Simulation summary

- Mo native oxide, modeled as a-MoO3 with 4.1 OH/nm², reaction BuSH → SBu* + H* (by S-H scission; BuSH = butanethiol), 1.46 nm² cell: rev-vdW-DF2//r2SCAN+rVV10 (remark: r2SCAN+rVV10 missed its lab check on barriers; from a constrained structure, not a true saddle; one patch of a glass that a learned potential made) transition-state energy relative to the adsorbed state 1.22 eV, energy of the transition state with respect to the separated reactants 0.40 eV
- otherwise H-terminated 4H-SiC(000-1) with bilayer steps, reaction SiCl3CH3(g) → SiCl2CH3* + Cl* (dissociative adsorption; SiCl2CH3 goes to the C atom and Cl to the Si atom) at an atom of a step's edge and the lower terrace's nearest (bare Si and bare C), 2.62 nm² cell: r2SCAN+rVV10 (remark: this method missed its lab check on barriers) forward reaction barrier from the adsorbed state 0.52 eV, ETS − E(separated reactants) 0.00 eV, backward reaction barrier 0.96 eV, overall kinetic barrier (largest cumulative energy climb between any state and a later one) 0.52 eV
- thermal ALD cycle MoOCl4 / purge / B2H6 / purge for Mo on Mo(321), doses: 10 Pa for 2 s then 100 Pa for 10 s, with 5 s purges: a mean-field microkinetic model on r2SCAN+rVV10//rev-vdW-DF2 (worse than guessing on published processes) (remark: this model missed its lab check; every site acts as a step edge in the model; saturation is unsure, as dense layers rebuild the surface; no growth of Mo, with solid B6O favoured; that may be false, as this functional puts deposition too far uphill) net Mo loading per cycle at T = 200 °C 0.00 atoms/nm², net Mo loading per cycle at T = 300 °C 0.00 atoms/nm²
- gas-phase reaction Ta(NtBu)(NEtMe)3 + H2O → Ta(NtBu)(NEtMe)2(OH) + HNEtMe: PBE0-D3(BJ) (remark: not checked against measurements) reaction enthalpy ΔHr at T = 298 K -46.5 kJ/mol, entropy of reaction at 298 K and 1 bar 43 J/(mol K)
- amorphous In-Ga-Zn-O (In:Ga:Zn = 5:1:6), H atom (neighbours Zn at 1.86 Å (which has 4 O), In at 1.98 Å (4 O), In at 2.23 Å (6 O); nearest O at 2.44 and 2.57 Å) at interstitial H (charge -1; as H on metal; nearest metals Zn at 1.9 Å, In at 2.0 Å, In at 2.2 Å, Zn at 3.2 Å and Ga at 3.3 Å): r2SCAN (remark: such values missed their lab check, which had only other elements; a learned potential made the glass; usually not the lowest form at this charge) quadrupolar coupling C_Q(²H) 0.038 MHz, electric-field-gradient (EFG) asymmetry η 0.70
- reaction Rh(acac)(CO)2* → Rh(CH3C(O)CHC(CH2)O)(CO)2* + H* on Si-terminated MnP-type RhSi(011) (axes b < a < c), acac: acetylacetonate: rev-vdW-DF2 TS C···H distance (bond cleavage) 1.53 Å, abs(ν_imag) at the TS, rigid slab 541 cm-1, Bader charge on the adsorbate in the transition state (net) -1.67 e, zero-point energy contribution to the forward activation barrier -0.15 eV
- interstitial O in a stack of monoclinic HfO2(010) between W(110) electrodes with 5.6 more O per nm², 3.5 Å inside the electrode from interface 1, 9.4×10¹³ per cm²: PBEsol (remark: one site in one model) oxygen Bader charge -1.28 e
- H/Si(001)-(2×1), H-covered everywhere but the reaction site, reaction SiCl4(g) → SiCl3* + Cl* (dissociative adsorption; SiCl3 goes to the Ge atom and Cl to the Si atom) at the two atoms of one dimer (bare Si and bare Ge), 2.36 nm² cell: transition-state theory on r2SCAN+rVV10 (remark: this method missed its lab check on barriers) log rate (base 10, s⁻¹ per free site) with the gas at 1 Torr as the initial state, at 400 °C 1.0, log rate (base 10, s⁻¹ per free site) with the gas at 1 Torr as the initial state, at 600 °C 1.2, log rate (base 10, s⁻¹ per free site) with the gas at 1 Torr as the initial state, at 800 °C 1.4, log rate (base 10, s⁻¹ per free site) with the gas at 1 Torr as the initial state, at 1000 °C 1.5, log10 of the rate constant in s⁻¹ from the adsorbed state at 400 °C 9.2, log10 of the rate constant in s⁻¹ from the adsorbed state at 600 °C 9.8
- gas-phase reaction Ru(dmpd)2 + NH3 → Ru(dmpd)(NH2) + Hdmpd, dmpd: 2,4-dimethylpentadienyl: PBE0-D3(BJ) absolute value of the TS imaginary frequency 897 cm-1, N···H separation in the TS structure for the bond undergoing scission 1.449 Å, Ru···C separation in the TS structure for the bond undergoing scission 3.487 Å, length of the incipient C-H bond at the first-order saddle point 1.269 Å, length of the incipient Ru-N bond at the first-order saddle point 2.053 Å
- bcc W(110) roughened by a half-monolayer strip of its own atoms between two straight steps, steps about 12.9 Å apart, 71 Å² surface cell: PBEsol + SOC + Boltzmann transport (remark: the same calculation in r2SCAN missed its lab check) fraction of drift momentum lost in surface scattering, 1 - p (0 if specular) 0.535, ⟨Δρ·d⟩ per surface, average over current directions, thick film 8.43 μΩ cm nm, single-surface contribution to Δρ·d in a thick film with [1-1-1] current parallel to the steps 5.90 μΩ cm nm, surface-scattering resistivity × thickness per surface of a thick film, for transport across the steps along [1-12] 10.90 μΩ cm nm
- free-standing (101) slab of nonpolar orthorhombic (Pbcn) ZrO2 with 8 cation layers, indexed on a 5.0 × 5.6 × 5.2 Å cell, with 3 H2O taken up on each face per 41 Å² cell: r2SCAN+rVV10 (remark: not checked against measurements; the Pbcn crystal isn't quite a minimum) mean interplanar spacing of cation planes 1 and 2 over both film surfaces, indexed from each surface inwards 1.544 Å, mean interplanar spacing of cation planes 2 and 3 over both film surfaces, indexed from each surface inwards 2.002 Å, mean interplanar spacing of cation planes 3 and 4 over both film surfaces, indexed from each surface inwards 1.595 Å, mean interplanar spacing of cation planes 4 and 5 over both film surfaces, indexed from each surface inwards 1.992 Å
- H at an interstitial site in amorphous In-Ga-Zn oxide (In:Ga:Zn = 10:1:1 at. ratio), mean over 11 sites with 3 In around the hydroxyl's O, Fermi level at the conduction band minimum, against ½H2: HSE06 (remark: a learned potential made the glass; not checked against measurements) charged-state formation energy (q = +1) -1.17 eV
- the gas-phase reaction Ti(NH2)4 → Ti(NH2)3 + NH2: a collision-limit estimate on ωB97M-V//PBE0-D3(BJ) (remark: not checked against measurements) log10 of the upper limit to the high-pressure-limit rate constant (s⁻¹) at 200 °C -19.6, log10 of the upper limit to the high-pressure-limit rate constant (s⁻¹) at 300 °C -13.0, log10 of the upper limit to the high-pressure-limit rate constant (s⁻¹) at 400 °C -8.4
- a-InGaZnO4 (cooling rate 3 K/ps), O atom (neighbours Ga at 1.86 Å (which has 4 O), Zn at 1.98 Å (5 O), Ga at 2.09 Å (6 O), In at 2.39 Å (3 O); 3.49 Å from the defect) at an O vacancy (charge 0; the missing O was bonded to 1 In, 1 Ga and 2 Zn; nearest metals In at 1.5 Å, Ga at 1.8 Å, Zn at 2.2 Å, Zn at 2.7 Å and Ga at 3.5 Å), 1 eV broadening, energy scale calibrated to ZnO's measured peak: r2SCAN with a full core hole (remark: such values missed their lab check; a learned potential made the glass; includes a lasting rearrangement of the glass) O K-edge absorption onset at a cross section of 0.25 Mb 532.45 eV, normalized first moment of the O K-edge XAS spectrum over 528–548 eV 538.51 eV, location of the 1st of 2 maxima in the O K-edge absorption cross-section 534.7 eV, absorption peak position E_peak at the O K edge (peak 2 of 2) 539.5 eV
- clean monoclinic WO3(001), ordered monolayer of the thiol C10H5F17S (R-SH → RS* + H*, R = 1H,1H,2H,2H-perfluorodecyl, H* on a surface anion), 1.84 molecules per nm², 1 per cell: rev-vdW-DF2 (remark: not checked against measurements; protons moved, so the layer isn't quite the equation's product) ΔE_rxn per molecule (vs uncoated surface + gas, negative if favourable) -1.65 eV, ΔE_rxn per unit area (vs uncoated surface + gas, negative if exothermic) -3.0 eV/nm²
- gas-phase dissociation VO(OMe) → V(OMe) + O: B2GP-PLYP-D3(BJ)//ωB97X-D3(BJ) (remark: not checked against measurements) bond dissociation energy D_0 6.70 eV
- SiGe (F-43m) with C on 3.12% of the Si sites (7.3×10²⁰ cm⁻³), ordered alloy, periodic array of neutral dopants, at the undoped r2SCAN lattice, no spin-orbit coupling: LAK on r2SCAN geometries (remark: not checked against measurements) number of free carriers each dopant contributes to the host bands 0.00
- insertion reaction Nb(CH3)3Cl2 + SiH2 → Nb(SiH2Cl)(CH3)3Cl in the gas phase: ωB97M-V//ωB97X-D3(BJ) (remark: this method missed its lab check on transition metals' reaction enthalpies; the bond is only partly broken in the product) enthalpy change of the reaction at 298 K -169.9 kJ/mol, free enthalpy of reaction ΔrG at 100 °C and 1 bar -108.2 kJ/mol, free enthalpy of reaction ΔrG at 200 °C and 1 bar -92.4 kJ/mol, free enthalpy of reaction ΔrG at 300 °C and 1 bar -76.8 kJ/mol, free enthalpy of reaction ΔrG at 400 °C and 1 bar -61.4 kJ/mol
- the reaction Al(C2H5)2(Cp)* → Al(C2H5)2* + (Cp)* on Al-terminated RuAl(100): r2SCAN+rVV10//rev-vdW-DF2 (remark: the same calculation in rev-vdW-DF2 missed its lab check) forward barrier Ea,fwd, referenced to the adsorbed reactant 0.35 eV, transition-state energy referenced to the vapour-phase reactant -1.42 eV
- freestanding (011)-oriented Hf0.5Zr0.5O2 thin film 8 cation layers thick, cut from the ferroelectric orthorhombic Pca2_1 phase, polar axis c, Hf and Zr in alternate planes, with 3 H2O taken up on each face per 37 Å² cell: LDA on r2SCAN+rVV10 geometries (remark: the same calculation in r2SCAN+rVV10 missed its lab check; includes the effect of the field from its faces' net charge; rough, as the bare film leaves this phase) reaction energy per H2O taken up by the bare film (negative if exothermic) -1.465 eV
- O vacancy–Cl complex near the amorphous Al2O3/bixbyite In2O3(001) interface, 1.2 Å into the amorphous Al2O3 from interface 1: HSE06 (remark: one site in one model) total spin moment in charge state +1 0.00 μB, shortest bond length of the Cl atom, to Al, charge state +1 2.211 Å, intrinsic atomic orbital (IAO) partial charge of Cl in charge state +1 -0.17 e
- amorphous In-Ga-Zn-O (In:Ga:Zn = 1:2:1), O atom (of a hydroxyl; neighbours Ga at 2.07 Å (which has 5 O), In at 2.23 Å (6 O), In at 2.25 Å (5 O); H at 0.978 Å; 0.98 Å from the defect) at interstitial H (charge +1; as a hydroxyl; nearest metals Ga at 2.5 Å, In at 2.7 Å, Zn at 2.7 Å, In at 2.9 Å and Ga at 2.9 Å), 1 eV broadening, energy scale calibrated to ZnO's measured peak: r2SCAN with a full core hole (remark: not checked against measurements; a learned potential made the glass) X-ray absorption cross-section σ at O K-edge peak 1 of 3 1.25 Mb, cross section at the 2nd of 3 maxima in the O K-edge NEXAFS 1.14 Mb, peak absorption cross section σ_peak at the oxygen K edge (3rd peak out of 3) 0.48 Mb
- missing O atom near the interface of amorphous Al2O3 with amorphous In3GaZn2O8, 5.2 Å into the amorphous Al2O3 from interface 1, total charge +2, reaction: H in the O vacancy + H on a nearby anion → the vacancy + H2: r2SCAN (remark: one path at one site in one model; may include a change elsewhere in the stack; not checked against measurements) forward reaction barrier 2.44 eV, activation energy for the reverse reaction, Ea,r 1.13 eV, ΔE_rxn 1.31 eV
- stack of two identically oriented MoSi2N4 monolayers in the AbBcBbA BcCaCcB arrangement, sites lettered from the bottom, anions in capitals, in an applied vertical field D/ε0, positive upward, atoms held fixed: LDA (remark: not checked against measurements) slope of the potential step versus applied field (out-of-plane electronic polarizability per unit area divided by ε_0) 15.50 Å